Calculated properties

Task: estimate the DFT (r2SCAN) result for a free-standing (10-11) slab, 0.78 nm thick, of NbSi2 in P6_222, #180 (20 atomic planes thick, silicon outermost on each side, initially 0.67 Å from the silicon plane beneath, conduction along [1-210] at 300 K, decomposed by atomic-sphere weights) (remark: partly reconstructed from the ideal cut).
Answer: relative contribution of atomic layer 7 from the top (niobium) to the ballistic conductance 12.4 %, relative contribution of atomic layer 8 from the top (silicon) to the ballistic conductance 0.8 %, relative contribution of atomic layer 9 from the top (silicon) to the ballistic conductance 0.8 %, relative contribution of atomic layer 10 from the top (silicon) to the ballistic conductance 0.8 %, relative contribution of atomic layer 11 from the top (silicon) to the ballistic conductance 0.9 % and relative contribution of atomic layer 12 from the top (silicon) to the ballistic conductance 1.0 %

Q: What does DFT (r2SCAN) give for a free-standing (0001) slab, 3.02 nm thick, of MoP in P-6m2, #187 (thickness 19 atomic layers, two Mo-terminated surfaces, plus an ordered top-side F adlayer, areal density 5.5 at./nm², T = 300 K, I ∥ [11-20], resolved by atomic-sphere weights)?
A: The relative contribution of atomic layer 6 from the top (phosphorus) to the ballistic conductance is 0.5 %, the relative contribution of atomic layer 7 from the top (molybdenum) to the ballistic conductance is 7.6 %, the relative contribution of atomic layer 8 from the top (phosphorus) to the ballistic conductance is 0.4 %, the relative contribution of atomic layer 9 from the top (molybdenum) to the ballistic conductance is 7.5 %, the relative contribution of atomic layer 10 from the top (phosphorus) to the ballistic conductance is 0.4 % and the relative contribution of atomic layer 11 from the top (molybdenum) to the ballistic conductance is 7.5 %.

Q: What does DFT (r2SCAN) give for a free-standing (100) slab, 0.67 nm thick, of TaC in Fm-3m, #225 (3 atomic layers thick, [011] transport at 300 K, states projected onto atom-centered spheres)?
A: The ballistic conductance projected onto layer 1 from the top (Ta + C), normalized to the total is 31.1 % and the ballistic conductance projected onto layer 2 from the top (Ta + C), normalized to the total is 37.7 %.

Task: estimate the DFT (r2SCAN) result for a free-standing (110) slab, 3.11 nm thick, of CuAl2 in I4/mcm, #140 (29 atomic layers, Al termination on both faces, as-cut d12 = 1.35 Å to the subsurface Al layer, ordered F overlayer on the top face, coverage 4.9 atoms nm⁻², T = 300 K, I ∥ [001], atomic-sphere projection).
Answer: relative contribution of atomic layer 12 from the top (aluminum) to the ballistic conductance 1.6 %, relative contribution of atomic layer 13 from the top (aluminum) to the ballistic conductance 3.4 %, relative contribution of atomic layer 14 from the top (aluminum) to the ballistic conductance 1.6 %, relative contribution of atomic layer 15 from the top (copper) to the ballistic conductance 8.0 %, relative contribution of atomic layer 16 from the top (aluminum) to the ballistic conductance 1.7 % and relative contribution of atomic layer 17 from the top (aluminum) to the ballistic conductance 3.6 %

Q: What does DFT (r2SCAN) give for an isolated [110] nanowire with a diameter of 1.28 nm, made of Al3Hf in I4/mmm, #139 (D022, 42 atoms/period, Al31Hf11, 300 K, longitudinal current, site-resolved by projection onto spheres around each atom)?
A: The relative contribution of under-coordinated atoms to the ballistic conductance is 79.0 %.

Task: estimate the DFT (r2SCAN) result for an isolated [110] nanowire with a diameter of 1.94 nm, made of NiAl in Pm-3m, #221 (wire stoichiometry Al51Ni51, 102-atom 1D unit cell, axial current, 300 K, resolved by projection on spheres around the atoms).
Answer: relative contribution of under-coordinated atoms to the ballistic conductance 44.0 %

Task: estimate the DFT (r2SCAN) result for a free-standing (111) slab, 1.1 nm thick, of OsSi in Pm-3m, #221 (13 atomic planes, both outermost planes Si, [10-1] transport at 300 K, from projections onto atom-centered spheres).
Answer: relative contribution of atomic layer 1 from the top (silicon) to the ballistic conductance 2.9 %, relative contribution of atomic layer 2 from the top (osmium) to the ballistic conductance 18.4 %, relative contribution of atomic layer 3 from the top (silicon) to the ballistic conductance 2.7 %, relative contribution of atomic layer 4 from the top (osmium) to the ballistic conductance 11.9 %, relative contribution of atomic layer 5 from the top (silicon) to the ballistic conductance 2.3 % and relative contribution of atomic layer 6 from the top (osmium) to the ballistic conductance 10.1 %

Q: What does DFT (r2SCAN) give for a free-standing 2.92 nm thick (111) film of TaN in Fm-3m (23 atomic layers, both faces Ta-terminated, 300 K, current along [10-1], by projection on atomic spheres)?
A: The relative contribution of atomic layer 1 from the top (tantalum) to the ballistic conductance is 5.9 %, the relative contribution of atomic layer 2 from the top (nitrogen) to the ballistic conductance is 1.4 %, the relative contribution of atomic layer 3 from the top (tantalum) to the ballistic conductance is 6.2 %, the relative contribution of atomic layer 4 from the top (nitrogen) to the ballistic conductance is 1.3 %, the relative contribution of atomic layer 5 from the top (tantalum) to the ballistic conductance is 7.8 % and the relative contribution of atomic layer 6 from the top (nitrogen) to the ballistic conductance is 1.3 %.

Task: estimate the DFT (r2SCAN) result for a free-standing (100) slab, 1.04 nm thick, of RuAl in Pm-3m, #221 (thickness 7 atomic layers, two Al-terminated surfaces, plus an ordered top-side H adlayer, areal density 5.6 at./nm², T = 300 K, I ∥ [010], resolved by atomic-sphere weights).
Answer: relative contribution of atomic layer 5 from the top (aluminum) to the ballistic conductance 0.8 %

Task: estimate the DFT (r2SCAN) result for a free-standing 4.1 nm thick (001) film of TaAs in I41md (28 atomic layers, unlike faces with the top one Ta-terminated, 300 K, current along the more conductive in-plane <100> axis, by projection on atomic spheres) (remark: the relaxation wasn't fully converged; magnetic here, unlike the bulk, perhaps spuriously; its moments are unsure).
Answer: relative contribution of atomic layer 25 from the top (tantalum) to the ballistic conductance 5.4 %, relative contribution of atomic layer 26 from the top (arsenic) to the ballistic conductance 1.5 %, relative contribution of atomic layer 27 from the top (tantalum) to the ballistic conductance 6.2 % and relative contribution of atomic layer 28 from the top (arsenic) to the ballistic conductance 7.7 %